formula; symmetry; system; method; V/N [Å³ per atom]
Ti2HfCN2; #156; -; DFT-PBE; 10.6
Bi3SbPO4Cl; Cm; +2.4% biaxial strain in the (001) plane; DFT-PBE; 19.8
Cd3S2Te; #156; -; SevenNet-0 (machine-learned potential); 29.3
PbZnF4; Cmc21; -; DFT-r2SCAN; 13.9